Hf$_{3}$V$_{3}$Ag$_{4}$ (Amm2) was studied in HSE06 (remark: doubtful), where its energy of mixing ΔE$_{mix}$ (reference states: V$_{3}$Ag$_{2}$ and Hf$_{3}$Ag$_{2}$, both in space group I4/mmm) equals 0.622 meV atom⁻¹. Within r2SCAN, Hf$_{5}$VAg$_{4}$ (Cmmm) (remark: doubtful: the cell and its end members may not have kept one structure) is found to have an energy of mixing ΔE$_{mix}$ (reference states: V$_{3}$Ag$_{2}$ and Hf$_{3}$Ag$_{2}$, both in space group I4/mmm) of -15.75 meV atom⁻¹.